Task: estimate the r2SCAN+rVV10 result for the band of the symmetric N-H stretch of weakly hydrogen-bonded NH2 bonded to Si (2 modes per cell) at the reacting site after the step N-MoF5* + NH3 → N-MoF4(NH2)* + HF (earlier: MoF6 binds at N-H and loses F as HF; one surface proton had also moved) on β-Si$_{3}$N$_{4}$(0001) with 6.0 NH$_{2}$/nm² and 6.0 NH/nm² (in-plane cell area of 1.5 nm²) (remark: such values missed their lab check in r2SCAN+rVV10; the product may have lower forms; rough for a hydrogen-bonded group).
Answer: anharmonic frequency (Morse estimate) 3343 cm^-1

Q: What does r2SCAN+rVV10 give for the band of the O-H stretch of weakly hydrogen-bonded OH bonded to Al (one mode per cell) at the reacting site after the step O-H* + SiMe3(NMe2) → O-SiMe3* + HNMe2 on AlN(10$\bar{1}$0) with OH and H coadsorbed one per site on all first-layer Al and N atoms respectively (in-plane cell area of 0.9 nm²) (remark: the product may have lower forms; rough for a hydrogen-bonded group)?
A: The anharmonic frequency (Morse estimate) is 3624 cm^-1.

Task: estimate the r2SCAN+rVV10 result for the band of the O-H stretch of weakly hydrogen-bonded OH bonded to Si (the highest in wavenumber of 3 such; 2 modes per cell) at the reacting site after the step Hf-O-H* + ZrCl4 → Hf-O-ZrCl3* + HCl (earlier: HfCl4 binds at O-H and loses Cl as HCl, then H2O replaces the grafted group's Cl with OH, releasing HCl (three times)) on α-cristobalite SiO2(101) with 4.9 single silanols per nm² (1.6 nm² cell) (remark: such values missed their lab check in r2SCAN+rVV10; the product may have lower forms; rough for a hydrogen-bonded group).
Answer: anharmonic frequency (Morse estimate) 3571 cm^-1